amorphous In-Ga-Zn oxide (In:Ga:Zn = 3:2:1), Zn atom (bonded to 4 O; 3.76 Å from the defect) at interstitial H (charge -1; as H on metal; nearest metals In at 1.8 Å, In at 1.9 Å, Zn at 3.0 Å, In at 3.2 Å and Ga at 3.2 Å) / HSE06 on r2SCAN geometries (remark: such values missed their lab check; a learned potential made the glass; usually not the lowest form at this charge; includes a lasting rearrangement of the glass) / ⁶⁷Zn NMR quadrupolar coupling parameter C_Q 43.6 MHz
a-InZnO (In:Zn = 1:3), Zn atom (bonded to 4 O; 3.48 Å from the defect) at interstitial H (charge -1; as H on metal; nearest metals Zn at 1.6 Å, Zn at 1.7 Å, Zn at 2.7 Å, In at 2.9 Å and Zn at 3.2 Å) / DFT-r2SCAN (remark: such values missed their lab check; a learned potential made the glass; usually not the lowest form at this charge; includes a lasting rearrangement of the glass) / ⁶⁷Zn NMR quadrupolar coupling parameter C_Q 22.0 MHz / η$_Q$ 0.58
amorphous 1:3:6 indium-gallium-zinc oxide, Zn atom (bonded to 4 O; 3.42 Å from the defect) at an O vacancy holding one H (charge -1; as H on metal; the missing O was bonded to 1 Ga and 3 Zn; nearest metals Zn at 1.7 Å, Ga at 1.8 Å, Zn at 2.1 Å, Zn at 2.1 Å and Ga at 3.4 Å) / DFT-r2SCAN (remark: such values missed their lab check; a learned potential made the glass; it may ionize in a larger cell; metals trap two of the electrons, and in HSE06 such forms are almost never as stable as charge +1) / ⁶⁷Zn NMR quadrupolar coupling parameter C_Q -32.6 MHz / η$_Q$ 0.56
a-InZnO (In:Zn = 1:2), Zn atom (bonded to 5 O; to 4 O without the defect; 3.73 Å from the defect) at interstitial H (charge -1; as a hydroxyl; nearest metals Zn at 2.4 Å, Zn at 2.4 Å, Zn at 2.4 Å, Zn at 2.4 Å and In at 2.5 Å) / HSE06 on r2SCAN geometries (remark: such values missed their lab check; a learned potential made the glass; it may ionize in a larger cell; metals trap two of the electrons, and in HSE06 such forms are almost never as stable as charge +1) / ⁶⁷Zn NMR quadrupolar coupling parameter C_Q -22.3 MHz
a-GaZnO (Ga:Zn = 1:5), Zn atom (bonded to 4 O; 3.09 Å from the defect) at an O vacancy holding one H (charge -1; as H on metal; the missing O was bonded to 4 Zn; nearest metals Zn at 1.6 Å, Zn at 1.8 Å, Zn at 2.1 Å, Zn at 2.3 Å and Zn at 3.1 Å) / LAK on r2SCAN geometries (remark: such values missed their lab check; a learned potential made the glass; it may ionize in a larger cell; metals trap two of the electrons, and in HSE06 such forms are almost never as stable as charge +1) / ⁶⁷Zn NMR quadrupolar coupling parameter C_Q -20.0 MHz
amorphous In-Ga-Zn oxide (In:Ga:Zn = 5:1:6), Zn atom (neighbours O at 1.95, 2.01, 2.08, 2.09 and 2.33 Å; nearest metal Zn at 2.83 Å; 3.82 Å from the defect) at interstitial H (charge +1; as a hydroxyl; nearest metals In at 2.6 Å, Zn at 2.7 Å, In at 2.8 Å, In at 2.8 Å and Ga at 2.9 Å) / HSE06 on r2SCAN geometries (remark: such values missed their lab check; a learned potential made the glass) / ⁶⁷Zn NMR quadrupolar coupling parameter C_Q 30.8 MHz / η$_Q$ 0.54
amorphous 2:1:3 indium-gallium-zinc oxide, Zn atom (bonded to 4 O at 1.93 to 1.99 Å), defect-free quenched configuration #5 / r2SCAN with semicore states (remark: such values missed their lab check; a learned potential made the glass) / ⁶⁷Zn NMR quadrupolar coupling parameter C_Q -8.7 MHz
amorphous 2:1:1 indium-gallium-zinc oxide, Zn atom (bonded to 6 O; 3.72 Å from the defect) at an O vacancy with one H 2.2 Å away (charge -1; as H on metal; the missing O was bonded to 1 In and 2 Ga; the metals nearest to the vacant site are Ga at 1.0 Å, Ga at 1.8 Å, In at 2.7 Å, In at 3.0 Å and Zn at 3.4 Å) / LAK on r2SCAN geometries (remark: such values missed their lab check; a learned potential made the glass; metals trap two of the electrons, and in HSE06 such forms are almost never as stable as charge +1) / ⁶⁷Zn NMR quadrupolar coupling parameter C_Q 14.7 MHz
a-GaZnO (Ga:Zn = 1:2), Zn atom (bonded to 4 O; to 5 O without the defect; 3.89 Å from the defect) at an O vacancy (charge +2; the missing O was bonded to 1 Ga and 3 Zn; nearest metals Ga at 2.1 Å, Zn at 2.3 Å, Zn at 2.4 Å, Zn at 2.5 Å and Zn at 3.2 Å) / LAK on r2SCAN geometries (remark: such values missed their lab check; a learned potential made the glass) / ⁶⁷Zn NMR quadrupolar coupling parameter C_Q -21.3 MHz
amorphous 1:1:4 indium-gallium-zinc oxide, Zn atom (bonded to 4 O; 3.47 Å from the defect) (the higher in coupling of 2 such) at an O vacancy (charge 0; the missing O was bonded to 2 Ga and 2 Zn; nearest metals Ga at 1.5 Å, Ga at 1.6 Å, Zn at 2.5 Å, Zn at 2.8 Å and Zn at 3.3 Å) / DFT-r2SCAN (remark: such values missed their lab check; a learned potential made the glass; includes a lasting rearrangement of the glass) / ⁶⁷Zn NMR quadrupolar coupling parameter C_Q 12.1 MHz / η$_Q$ 0.60
amorphous In-Ga-Zn oxide (In:Ga:Zn = 1:3:2), Zn atom (bonded to 4 O; to 5 O without the defect; 2.50 Å from the defect) at an O vacancy (charge 0; the missing O was bonded to 1 In, 1 Ga and 2 Zn; nearest metals In at 1.5 Å, Zn at 1.8 Å, Ga at 2.0 Å, Zn at 2.5 Å and Ga at 3.6 Å) / LAK on r2SCAN geometries (remark: such values missed their lab check; a learned potential made the glass) / ⁶⁷Zn NMR quadrupolar coupling parameter C_Q 20.4 MHz
a-GaZnO (Ga:Zn = 2:1), Zn atom (bonded to 4 O at 1.91 to 2.09 Å), defect-free quenched configuration #8 / r2SCAN with semicore states (remark: such values missed their lab check; a learned potential made the glass) / ⁶⁷Zn NMR quadrupolar coupling parameter C_Q 32.7 MHz